Simulation summary

[HISS] NaLi7O4 (Imm2) (remark: doubtful: the cell and its end members may not have kept one structure): ΔH_mix relative to Li₂O (P42/mnm) and Na₂O (P42/mnm) = 30.67 meV atom⁻¹